Calculated properties

Au2 La3 [R-3c] | DFT-HSE06 | enthalpy of formation -0.57 eV per atom
Co1 Pt1 Ru1 V1 [Pmmm] | RPA@r2SCAN | enthalpy of formation -0.29 eV per atom
V1 W2 [P2<sub>1</sub>/m] | rMS-RPBEl (remark: doubtful: it includes the strain energy of another functional's geometry) | enthalpy of formation -0.08 eV per atom
Bi4 Sc5 Se1 [Immm] | SevenNet-l3i5 (machine-learned potential) | enthalpy of formation -0.86 eV per atom